Simulation summary

| compound | space group | theory | result |
|---|---|---|---|
| V2Ba2O7 | P-1, #2 | HSE | volume 17 Å³/atom |
| (111)-oriented Ti5Mg4AgO16 surface | P1, #1 | r²SCAN | surface energy γ 1.1 J/m² |